Pt9ZnIn2 [P4/mmm], neutral Pt vacancy (site 1 of 4), 24-atom cell, from the pure elements
functional: r²SCAN+SOC
remark: doubtful: it includes the strain energy of another functional's geometry
energy of formation: 1.69 eV